r²SCAN+rVV10 gives HgZnGa3As3Se2 (Pmn21) a bulk elastic modulus of 68 GPa.

r²SCAN+U predicts that orthorhombic CrTiTaO6 (#35) has a bulk elastic modulus of 235 GPa.

r²SCAN predicts that tetragonal Nb4VS4 (#87) has a bulk elastic modulus of 144 GPa.

r²SCAN+U+rVV10 predicts that trigonal Tl2TiF6 (#164) has a bulk elastic modulus of 40 GPa.

PBEsol gives orthorhombic TiTaFeCoAs2 (#31) a bulk elastic modulus of 196 GPa.

PBEsol gives monoclinic YTh2C6 (#15) a bulk elastic modulus of 121 GPa.

r²SCAN+rVV10 predicts that orthorhombic BeSnP2 (#33) has a bulk elastic modulus of 81 GPa.

r²SCAN predicts that hexagonal Ni21Cd5In9Sb7 (#174) has a bulk elastic modulus of 118 GPa.

r²SCAN+rVV10 gives KLiO (P4/nmm) a bulk elastic modulus of 50 GPa.

r²SCAN gives tetragonal AgZnAuSiTe4 (#82) a bulk elastic modulus of 51 GPa.

r²SCAN+rVV10 gives Cs2AgVTe4 (Fddd) a bulk elastic modulus of 16 GPa.

r²SCAN+rVV10 predicts that CuAl4P7 (I41/a) has a bulk elastic modulus of 90 GPa.

r²SCAN gives monoclinic Nb2VSe4 (#11) a bulk elastic modulus of 66 GPa.

r²SCAN+rVV10 gives trigonal Rb2BaO2 (#164) a bulk elastic modulus of 23 GPa.

r²SCAN+rVV10 gives trigonal Na2Li7Mg3Au6In3Sn3 (#156) a bulk elastic modulus of 64 GPa.

r²SCAN+rVV10 gives orthorhombic SbSe2 (#36) a bulk elastic modulus of 30 GPa.